Within PET-MAD-S 1.6 (machine-learned potential), Mg$_3$ZnSe$_2$Te$_2$ (space group Pmm2) is found to have a volume per atom of 28.7 Å^3/atom.
Cu$_2$Al$_3$ (space group P$\bar{3}$m1) was studied in OFR2 (remark: doubtful: it includes the strain energy of another functional's geometry), where its E$_{form}$ equals -0.19 eV/atom.
NdCo2Cd (space group Pmma, no. 51) was studied in r2SCAN, where its net magnetic moment μ equals 1.52 μB/atom.
Within PBEsol, TaCoIr (space group Pmmm) (1:1 superlattice) is found to have a volume per atom of 13.8 Å^3/atom.
Within MS1, RbAlP (space group C2/m) is found to have a directional harmonic mean hole mass ⟨1/m$_h$*⟩⁻¹ of 0.557 m₀.
GdH$_3$ (space group P6$_3$/mmc) was studied in OFR2, where its near-Fermi-level density of states (DOS, window half-width ≈ 0.4 eV) equals 0.034 states/eV per atom, its spin polarisation near the Fermi level equals 34.29 % and its maximum local spin moment equals 6.666 Bohr magnetons.
VWBC (space group Pmn21) (1 + 1 superlattice) was studied in PBEsol+DMFT, where its theoretical energy gap equals 0.00 eV.
Within HSE06, Sc2AuCd (space group P4/mmm) is found to have a theoretical energy gap of 0.00 eV.
Within r2SCAN, CsBaSb (space group P6$_3$/mmc) is found to have an elastic modulus C$_{33}$ of 35.50 GPa, an elastic modulus C$_{44}$ of 18.58 GPa, a Poisson's ratio from the Hill-averaged bulk and shear moduli of 0.222, a v$_L$ (polycrystal) of 2.913 km s⁻¹, a transverse wave speed c$_T$ in a polycrystalline solid of 1.741 km s⁻¹ and a Debye temperature from elastic constants of 164.3 K.
FePtNiCu (space group I$\bar{4}$m2) was studied in r2SCAN, where its net magnetic moment μ equals 1.04 μB/atom.
V$_5$Pd (space group P4/mmm) was studied in PBEsol, where its volume per atom equals 13.3 Å^3/atom.
delafossite AgInO$_2$ was studied in r2SCANh, where its theoretical energy gap equals 1.46 eV. Measurements on it find a band gap of 1.92 eV (α, delafossite).